Relaxed structures from a DFT study of interstitial Cl in ScAl7N8 (Cm)

They can include metastable forms and reference structures, such as a clean host or a free molecule. Learned potentials proposed many of the starting structures, and made any amorphous part.

A periodic cell (Al28ClN32Sc4, charge +1), relaxed in DD-RSH-CAM with forces of up to 0.18 eV/Å left:
65
Lattice="-5.0116 6.3218 5.4805 5.0116 6.3218 -5.4805 -5.0257 6.3218 -5.484" pbc="T T T"
Al 0.043 11.056 -8.273
Al -2.371 9.456 -7.809
N -0.573 9.457 -7.501
Al 2.461 9.457 -7.443
Al -2.409 12.584 -7.301
N -0.515 12.603 -7.316
Cl -3.667 9.457 -5.979
Sc -4.983 6.384 -5.468
N -2.895 6.361 -5.464
Sc -0.093 9.457 -5.49
N 2.136 9.456 -5.496
Sc -4.984 12.53 -5.468
N -2.896 12.553 -5.464
Al -4.981 15.778 -5.475
N -3.035 15.778 -5.471
N -2.321 9.457 -5.027
Al -2.461 14.184 -4.578
N -5.573 14.254 -4.555
N -5.574 17.303 -4.556
Al 2.388 7.788 -4.456
Al -2.233 7.719 -4.361
N -0.368 7.725 -4.437
N -5.774 7.927 -4.438
N -5.774 10.987 -4.437
Al -2.233 11.195 -4.361
N -0.368 11.189 -4.437
N 1.957 4.76 -2.854
N -3.092 4.726 -2.779
Al 0.006 4.734 -2.773
Al -4.969 14.18 -2.792
N -3.092 14.187 -2.779
N -3.067 7.849 -2.692
Al -4.998 7.895 -2.744
Al -4.998 11.018 -2.744
N -3.067 11.063 -2.692
Al 0.081 7.838 -2.649
N 1.949 7.845 -2.628
Al 0.082 11.075 -2.65
N -0.659 3.135 -1.895
N -0.613 6.263 -1.905
N -5.611 9.457 -1.931
N -0.613 12.65 -1.905
Al -2.502 6.264 -1.83
Al -7.492 9.457 -1.821
Al -2.428 9.456 -1.847
N -0.518 9.457 -1.833
N -5.526 12.631 -1.835
Al -2.502 12.65 -1.83
Al -7.42 12.651 -1.82
Al -4.956 6.336 0
N -3.049 6.306 -0.026
Sc -4.985 9.457 -0.011
N -2.916 9.457 -0.025
Al -4.955 12.578 0
N -3.048 12.607 -0.027
Al -0.894 3.135 0.054
Al -2.425 7.855 0.83
Al -2.425 11.059 0.83
Al -7.473 11.051 0.902
Al -2.623 4.803 1.024
N -5.603 7.799 0.956
N -5.603 11.115 0.955
N -3.054 7.831 2.625
Al -5.005 7.858 2.708
N -3.062 4.747 2.853

A periodic cell (Al28ClN32Sc4, charge -2, net moment 1 μB), relaxed in DD-RSH-CAM:
65
Lattice="-5.0116 6.3218 5.4805 5.0116 6.3218 -5.4805 -5.0257 6.3218 -5.484" pbc="T T T"
Al 0.064 11.157 -8.331
N -0.408 9.492 -7.572
Al 2.372 9.49 -7.472
Al -2.294 9.486 -7.324
Al -2.426 12.599 -7.254
N -0.542 12.612 -7.219
Cl -4.097 8.614 -5.867
Sc -0.047 9.536 -5.515
N 2.104 9.504 -5.522
Sc -4.989 12.527 -5.486
Al -4.966 15.795 -5.469
N -3.002 15.785 -5.454
N -2.04 9.605 -5.434
N -2.91 12.588 -5.431
Sc -4.983 6.425 -5.324
Al -2.24 7.906 -4.557
N -5.548 14.25 -4.585
N -5.635 17.261 -4.569
N -0.287 7.747 -4.466
N -5.772 10.965 -4.482
Al -2.188 11.128 -4.485
Al -2.434 14.182 -4.544
Al 2.179 7.768 -4.447
N -0.284 11.267 -4.389
N -3.078 4.784 -2.797
Al -4.99 7.797 -2.842
N -2.986 7.946 -2.775
Al -4.973 10.98 -2.796
N -3.037 11.037 -2.77
Al -4.954 14.195 -2.818
N -3.086 14.161 -2.774
Al -0.003 4.71 -2.743
N 1.951 4.706 -2.698
N 1.868 7.843 -2.561
Al 0.022 7.86 -2.647
Al 0.097 11.127 -2.616
N -0.801 3.196 -1.983
N -5.584 9.422 -1.963
Al -2.495 6.333 -1.891
N -0.623 6.277 -1.918
Al -2.41 9.488 -1.85
N -5.492 12.609 -1.896
N -0.612 12.662 -1.869
Al -7.473 9.441 -1.832
N -0.507 9.494 -1.82
Al -7.389 12.639 -1.837
Al -2.484 12.618 -1.831
Al -0.99 3.079 0.037
Al -4.922 6.381 0.042
N -3.013 6.377 -0.039
Sc -4.984 9.446 -0.03
N -2.932 9.455 -0.032
N -3.108 12.532 -0.031
N -7.748 12.625 -0.02
Al -5.005 12.563 -0.028
Al -2.4 7.917 0.897
Al -2.462 11.012 0.922
Al -7.42 11.074 0.914
Al -2.639 4.825 0.994
N -5.573 7.829 1.002
N -5.548 11.095 0.964
N -1.041 1.57 1.127
N -2.981 7.888 2.694
N -3.033 4.737 2.837
Al -4.989 7.907 2.795

A periodic cell (Al28ClN32Sc4, charge -3, net moment 2 μB), relaxed in DD-RSH-CAM:
65
Lattice="-5.0116 6.3218 5.4805 5.0116 6.3218 -5.4805 -5.0257 6.3218 -5.484" pbc="T T T"
Sc 0.061 12.41 -10.725
Al -0.386 11.147 -8.178
N -0.824 9.442 -7.41
Al -2.676 9.462 -7.262
Al -2.611 12.704 -7.228
N -0.742 12.77 -7.178
Sc 0.055 9.57 -5.596
Al -0.006 6.452 -5.526
N 1.842 6.485 -5.546
N 2.136 9.467 -5.474
Al 0.055 12.508 -5.477
Al -4.981 9.414 -5.394
N -3.06 9.458 -5.373
N -2.979 12.685 -5.37
Sc -5.035 12.75 -5.397
Al 2.572 7.895 -4.558
N -5.596 7.897 -4.536
Al -2.416 7.859 -4.533
N -0.561 7.902 -4.485
N -5.579 10.984 -4.543
Al -2.466 11.077 -4.515
Al -2.253 14.185 -4.513
N -0.602 11.099 -4.429
N -5.853 14.296 -4.428
Cl -4.088 16.411 -4.27
Al -4.942 7.762 -2.81
Al -4.936 11.069 -2.795
Al -5.035 14.302 -2.764
N -2.146 4.706 -2.725
N -3.038 7.847 -2.743
N 1.933 7.946 -2.743
Al 0.033 7.996 -2.707
Al 0.019 11.049 -2.667
N -3.065 11.091 -2.724
N -3.037 14.241 -2.733
Al -0.194 4.769 -2.595
N 1.733 4.778 -2.504
N -5.419 9.448 -2.135
Al -7.301 9.447 -1.918
Al -2.565 9.46 -1.918
N -5.528 12.651 -1.895
Al -2.302 3.131 -1.794
Al -2.404 6.294 -1.845
N -0.511 6.498 -1.823
N -0.651 9.528 -1.761
Al -7.419 12.599 -1.819
N -0.594 12.556 -1.778
Al -2.479 12.656 -1.795
N -0.411 3.002 -1.72
Sc -5.083 9.343 -0.098
N -7.142 9.388 -0.103
N -3.025 6.241 -0.004
N -2.947 9.385 -0.041
N -7.758 12.576 0.01
Al -1.011 9.594 0.156
Al -2.426 4.692 0.927
Al -7.088 11.038 0.897
N -5.141 11.174 0.918
Al -2.676 7.784 1.017
Al -3.1 11.2 1.034
N -5.384 7.662 1.091
N -1.303 11.17 1.106
N -3.038 4.707 2.76
N -3.104 7.81 2.846
Al -4.955 7.757 2.879

A periodic cell (Al28ClN32Sc4, charge -3), relaxed in DD-RSH-CAM with forces of up to 0.19 eV/Å left:
65
Lattice="-5.0116 6.3218 5.4805 5.0116 6.3218 -5.4805 -5.0257 6.3218 -5.484" pbc="T T T"
Sc 0.08 12.407 -10.707
Al -0.327 11.302 -8.264
N -0.696 9.575 -7.396
Al -2.599 9.511 -7.276
Al -2.639 12.708 -7.196
N -0.801 12.777 -7.076
Al -0.004 6.438 -5.535
N 1.84 6.491 -5.546
Sc 0.019 9.517 -5.508
N 2.088 9.48 -5.491
Al -4.951 9.412 -5.375
N -3.019 9.471 -5.388
Al -0.001 12.576 -5.397
Sc -5.077 12.747 -5.41
N -3.022 12.701 -5.337
Al 2.567 7.897 -4.559
N -5.601 7.898 -4.534
Al -2.423 7.856 -4.538
N -0.568 7.878 -4.483
N -5.592 10.98 -4.547
Al -2.473 11.095 -4.506
Al -2.268 14.213 -4.504
N -0.596 11.104 -4.423
N -5.885 14.277 -4.409
Cl -4.101 16.294 -4.372
Al -4.911 7.687 -2.803
N -3.013 7.882 -2.763
Al -4.934 11.068 -2.8
Al -5.009 14.341 -2.764
N -2.138 4.622 -2.749
N 1.917 7.942 -2.744
Al 0.01 7.976 -2.689
N -3.061 11.101 -2.719
N -3.026 14.232 -2.723
Al -0.206 4.749 -2.595
Al 0.033 11.046 -2.649
N 1.728 4.788 -2.503
N -5.398 9.427 -2.161
Al -2.514 6.238 -1.943
Al -7.279 9.437 -1.939
Al -2.56 9.467 -1.926
N -5.52 12.67 -1.899
Al -2.266 3.079 -1.788
N -0.564 6.47 -1.84
N -0.649 9.524 -1.765
Al -7.407 12.606 -1.819
N -0.575 12.557 -1.77
Al -2.465 12.656 -1.788
N -0.393 2.992 -1.681
Sc -5.068 9.345 -0.117
N -7.105 9.384 -0.133
N -2.95 9.371 -0.05
N -3.093 6.211 -0.035
N -7.754 12.566 0.011
Al -1.031 9.583 0.155
Al -2.441 4.695 0.919
Al -7.096 11.007 0.881
N -5.134 11.171 0.91
Al -2.698 7.771 1.002
Al -3.103 11.209 1.04
N -5.389 7.704 1.144
N -1.308 11.17 1.075
N -3.028 4.712 2.756
Al -4.923 7.77 2.918
N -3.066 7.841 2.859
